DFT results

We ran r²SCAN on CaGdGa3O7 (Cmm2) and found that its mean Bader charge (Ca) is 1.66 e, its mean Bader charge (Gd) is 2.24 e, its mean Bader charge (Ga) is 1.88 e and its mean Bader charge (O) is -1.36 e.
When Ca2LaCu2Al7 (R-3m, No. 166) is calculated with r²SCAN, the mean Bader charge (Ca) is 1.26 e, the mean Bader charge (La) is 1.39 e, the mean Bader charge (Cu) is -1.57 e and the mean Bader charge (Al) is -0.11 e.
We ran r²SCAN on LaYNi4Sn2 (P-6m2, No. 187) and found that its mean Bader charge (La) is 1.44 e, its mean Bader charge (Y) is 1.69 e, its mean Bader charge (Ni) is -0.68 e and its mean Bader charge (Sn) is -0.22 e.
We ran r²SCAN on TiTaCo2Ir2Zn2 (P-4m2, No. 115) and found that its mean Bader charge (Ti) is 1.51 e, its mean Bader charge (Ta) is 1.46 e, its mean Bader charge (Co) is -0.20 e, its mean Bader charge (Ir) is -1.59 e and its mean Bader charge (Zn) is 0.30 e.